DFT results

* tetragonal LuNbSi in P4/nmm: PBEsol+DMFT highest long-lived on-site d-electron moment in the paramagnetic (PM) phase 0.096 μB, maximum instantaneous local moment of a d shell 1.720 μB, quasiparticle mass enhancement 1.036
* hexagonal NbAuAl in P-6m2: PBEsol+DMFT highest long-lived on-site d-electron moment in the paramagnetic (PM) phase 0.212 μB, maximum instantaneous local moment of a d shell 1.796 μB, quasiparticle mass enhancement 1.174
* monoclinic Nb2S5 in C2/c: PBEsol+DMFT highest long-lived on-site d-electron moment in the paramagnetic (PM) phase 0.068 μB, maximum instantaneous local moment of a d shell 1.636 μB
* monoclinic ZrFePt2 in C2/m: PBEsol+DMFT highest long-lived on-site d-electron moment in the paramagnetic (PM) phase 1.903 μB, maximum instantaneous local moment of a d shell 2.375 μB
* orthorhombic CoCuZnAl in Cmm2: PBEsol+DMFT highest long-lived on-site d-electron moment in the paramagnetic (PM) phase 0.305 μB, maximum instantaneous local moment of a d shell 1.335 μB, quasiparticle mass enhancement 1.444
* tetragonal Cs2KMoBrF5 in I4mm: PBEsol+DMFT highest long-lived on-site d-electron moment in the paramagnetic (PM) phase 2.860 μB, maximum instantaneous local moment of a d shell 2.969 μB
* VPbO2 in R-3m, -1% uniaxial strain along [11-20]: PBEsol+DMFT highest long-lived on-site d-electron moment in the paramagnetic (PM) phase 1.948 μB, maximum instantaneous local moment of a d shell 2.161 μB
* trigonal CaInVF6 in P312, -2.25% [0001] uniaxial strain, lateral dimensions fixed: PBEsol+DMFT highest long-lived on-site d-electron moment in the paramagnetic (PM) phase 1.965 μB, maximum instantaneous local moment of a d shell 2.081 μB
* hexagonal Nb3CoAl3Ge2 in P-62m: PBEsol+DMFT highest long-lived on-site d-electron moment in the paramagnetic (PM) phase 0.138 μB, maximum instantaneous local moment of a d shell 1.754 μB, quasiparticle mass enhancement 1.174
* hexagonal Sr2CoAuP2 in P-6m2: PBEsol+DMFT highest long-lived on-site d-electron moment in the paramagnetic (PM) phase 0.956 μB, maximum instantaneous local moment of a d shell 1.552 μB, quasiparticle mass enhancement 2.301
* cubic VPt in Pm-3m: PBEsol+DMFT highest long-lived on-site d-electron moment in the paramagnetic (PM) phase 1.668 μB, maximum instantaneous local moment of a d shell 2.420 μB, quasiparticle mass enhancement 2.550
* Sn2NbS3Se3 in P3m1, at 2 GPa: PBEsol+DMFT highest long-lived on-site d-electron moment in the paramagnetic (PM) phase 0.247 μB, maximum instantaneous local moment of a d shell 1.703 μB, quasiparticle mass enhancement 1.187